With r2SCAN on r2SCAN+rVV10 geometries, we obtain for a Si atom (in SiH3; bonded to 3 H, and to O of the surface) of the adsorbed product of the step O-H* + SiH3(NiPr2) → O-SiH3* + HNiPr2 on hydroxylated h-La₂O₃(0001) with 10.0 OH nm⁻² (surface coverage 0.83 nm⁻²) (remark: one of several forms of this termination; the surface is metastable, as it has a lower form; the product may have lower forms) a Si Bader charge (ground state) of 2.79 e.
With r2SCAN on r2SCAN+rVV10 geometries, we obtain for a Si atom (in Cl2HSi; bonded to H and 2 Cl, and to O of the surface) of reacted SiH2Cl2 (split into Cl2H2OSi (with OH from the slab, with no bond to the surface) and H (on Ge)) on (2×1)-reconstructed Ge(100) surface with one Ge–OH and one Ge–H per dimer, all Ge–OH on the same side of the row (surface coverage 0.78 nm⁻²) (remark: other products may be lower) a Si Bader charge (ground state) of 2.91 e, a Si Bader charge (core-hole state, incl. hole charge) of 2.52 e and an adsorbate's uptake of Bader electrons in response to core ionisation (overstates the charge transfer) of 0.25.
With r2SCAN, we obtain for interstitial Si in Ta₅N₆ (#193) a net Bader charge of silicon of 3.04 e, a Si site moment, m(Si) of 0 Bohr magnetons, a V_rel of 2.5 Å3 and a d_min(Si-N) of 1.92 angstrom.
Calculations on a Si-for-B substitution in hafnium diboride (#191) with r2SCAN yield a net Bader charge of silicon of 0.77 e, a Si site moment, m(Si) of 0 Bohr magnetons, a V_rel of 8.7 Å3 and a d_min(Si-B) of 1.95 angstrom.
With r2SCAN, we obtain for a S-for-C substitution complexed with interstitial H in 4H-silicon carbide (4H polytype, charge +1, on the C site with 4 Si at 1.89 Å, atom: Si with 1 H at 1.50 Å, 3 C at 1.86 Å and 1 S at 2.34 Å, 1.5 Å from the defect) a net Bader charge on Si in the ground state of 2.73 e and a Si Bader charge variation ΔQ with respect to the perfect lattice of 0.00 e.
With r2SCAN on r2SCAN+rVV10 geometries, we obtain for a Si atom (bonded to 4 I, and to Si of the surface) of intact adsorbed SiI4 on bare NiSi(010), in the setting Pnma, whose b is the shortest axis (coverage 0.89 per nm²) (remark: the thin slab distorts; the surface is metastable, as it has a lower form; partly dissociated, with a bond stretched by over 18%; at best metastable, as a reacted form is lower) a Si Bader charge (ground state) of 0.82 e, a Si Bader charge (core-hole state, incl. hole charge) of 0.02 e and an adsorbate's uptake of Bader electrons in response to core ionisation (overstates the charge transfer) of 1.16.
Calculations on a surface Si atom (bonded to Si and 2 Ge, and to N of the adsorbate; 1.9 Å below the adsorbate-free surface's top heavy atom) beside reacted Hf(NMe2)4 (turned into C8H24ClHfN4 (with Cl from the slab, on Si)) on Si₀.₅Ge₀.₅(100)(2×1) surface with one chlorine atom bonded to each end of every dimer (surface coverage 0.82 nm⁻²) with r2SCAN on r2SCAN+rVV10 geometries (remark: one random arrangement of the alloy; other products may be lower) yield a Si Bader charge (ground state) of 1.05 e.
With r2SCAN, we obtain for P on Si's site next to a vacancy of Si in HfSiO4 (I41/amd) (charge -3) a Bader charge on a single Si atom at 1.1 Å from the defect centre of 3.23 e, a Bader charge on a single O atom at 1.4 Å from the defect centre of -1.38 e, a Bader charge on a single O atom at 1.5 Å from the defect centre of -1.38 e, a Bader charge on a single O atom at 1.7 Å from the defect centre of -1.38 e, a Bader charge on a single O atom at 2.4 Å from the defect centre of -1.38 e and a q_Bader(O) for one atom 2.6 Å from the defect center (lower of 2 distinct values at this distance) of -1.49 e.
With r2SCAN on r2SCAN+rVV10 geometries, we obtain for a surface Si atom (bonded to 3 N, and to N of the adsorbate; 1.2 Å below the adsorbate-free surface's top heavy atom) beside reacted Zr(NMe2)4 (split into C6H18FN3Zr (with F from the slab, with no bond to the surface) and C2H6N (on Si)) on (0001) surface of β-Si₃N₄ with 6.0 F/nm² and 6.0 NH/nm² (surface coverage 0.67 nm⁻²) (remark: other products may be lower) a Si Bader charge (ground state) of 3.09 e and a Si Bader charge (core-hole state, incl. hole charge) of 3.08 e.
With r2SCAN on r2SCAN+rVV10 geometries, we obtain for a Si atom (in Cl3Si; bonded to 3 Cl, and to S of the surface) of reacted SiCl4 (split into Cl3Si (on S and Zn) and Cl (on Zn)) on bare zinc-blende ZnS(110) (surface coverage 0.82 nm⁻²) (remark: other products may be lower) a Si Bader charge (ground state) of 2.78 e, a Si Bader charge (core-hole state, incl. hole charge) of 1.90 e and an adsorbate's uptake of Bader electrons in response to core ionisation (overstates the charge transfer) of 0.89.
Calculations on a surface Si atom (bonded to 3 Si, and to O of the adsorbate; 1.1 Å below the adsorbate-free surface's top heavy atom) beside reacted MoO2Cl2 (split into ClMoO2 (on Si) and Cl (on Si)) on clean silicon (111) surface with its 2×2 adatom–rest-atom reconstruction (surface coverage 0.65 nm⁻²) with r2SCAN on r2SCAN+rVV10 geometries (remark: the real surface's full reconstruction is left out; other products may be lower; less sure, as electrons probably drifted into a level that the hole pulls down) yield a Si Bader charge (core-hole state, incl. hole charge) of -0.21 e.
With r2SCAN, we obtain for Si diffusion by exchange with a vacancy in molybdenum monocarbide (#187) (on the Mo sublattice, in a pair with one Mo vacancy) a silicon Bader net charge in the minimum-energy state of 2.71 e, a magnetic moment of the silicon atom in the minimum-energy configuration of 0 Bohr magnetons, a defect relaxation volume in the ground state of 0.1 Å3 and a shortest Si-C distance in the lowest-energy state of 1.79 angstrom.
With r2SCAN on r2SCAN+rVV10 geometries, we obtain for a Si atom (bonded to 2 H, and to N of the surface) of intact adsorbed SiH2 on clean TiN(100) surface (surface coverage 0.86 nm⁻²) a Si Bader charge (ground state) of 1.45 e, a Si Bader charge (core-hole state, incl. hole charge) of 0.94 e and an adsorbate's uptake of Bader electrons in response to core ionisation (overstates the charge transfer) of 0.91.
Calculations on a Si atom (bonded to 3 H and Si; 2.1 Å above the adsorbate-free surface's top heavy atom) of intact adsorbed Si2H6 on fluorine-terminated m-HfO₂(001) with a bridging F density of 7.6 nm⁻² (surface coverage 0.95 nm⁻²) with r2SCAN on r2SCAN+rVV10 geometries (remark: one of several forms of this termination; the surface is metastable, as it has a lower form) yield a Si Bader charge (ground state) of 1.75 e, a Si Bader charge (core-hole state, incl. hole charge) of 0.94 e and an adsorbate's uptake of Bader electrons in response to core ionisation (overstates the charge transfer) of 0.11.
Calculations on a Si atom (in BrSi; bonded to Br, and to 4 Mo of the surface) of reacted SiBr4 (split into BrSi (on Mo) and 3 × Br (on Mo)) on uncovered (110) face of molybdenum (surface coverage 0.89 nm⁻²) with r2SCAN on r2SCAN+rVV10 geometries (remark: other products may be lower) yield a Si Bader charge (ground state) of 0.24 e, a Si Bader charge (core-hole state, incl. hole charge) of -0.44 e and an adsorbate's uptake of Bader electrons in response to core ionisation (overstates the charge transfer) of 1.37.
With r2SCAN on r2SCAN+rVV10 geometries, we obtain for a Si atom (in a molecule with no bond to the surface; bonded to O and 3 C) of intact adsorbed SiMe3(OH) on a-SiO₂ with OH coverage of 4.1 nm⁻² (surface coverage 0.69 nm⁻²) (remark: one small patch, and a learned potential made the glass; the surface is metastable, as it has a lower form) a Si Bader charge (ground state) of 2.90 e, a Si Bader charge (core-hole state, incl. hole charge) of 2.14 e and an adsorbate's uptake of Bader electrons in response to core ionisation (overstates the charge transfer) of 0.07.
With r2SCAN on r2SCAN+rVV10 geometries, we obtain for a Si atom (in CH3Cl2Si; bonded to C and 2 Cl, and to Si of the surface) of reacted SiMeCl3 (split into CH3Cl2Si (on Si and Ti) and Cl (on Ti)) on pristine C54 TiSi₂(001) (surface coverage 0.64 nm⁻²) (remark: the thin slab distorts; the surface is metastable, as it has a lower form; other products may be lower) a Si Bader charge (ground state) of 1.58 e, a Si Bader charge (core-hole state, incl. hole charge) of 0.92 e and an adsorbate's uptake of Bader electrons in response to core ionisation (overstates the charge transfer) of 0.85.
Calculations on a Si-for-B substitution complexed with the N vacancy in hexagonal boron nitride (at the measured lattice, charge -2, atom: Si with 2 N at 1.93 to 1.96 Å and 3 B at 1.94 to 2.29 Å, part of the defect) with r2SCAN yield a net Bader charge on Si in the ground state of 2.11 e.
Calculations on a Si atom (in Cl3Si; bonded to 3 Cl, and to As of the surface) of the adsorbed product of the step Si2Cl6 → SiCl3* + SiCl3* (SiCl3 = trichlorosilyl) on bare GaAs(110) (coverage 0.74 per nm²) with r2SCAN on r2SCAN+rVV10 geometries (remark: the product may have lower forms) yield a Si Bader charge (ground state) of 2.40 e, a Si Bader charge (core-hole state, incl. hole charge) of 1.58 e and an adsorbate's uptake of Bader electrons in response to core ionisation (overstates the charge transfer) of 0.80.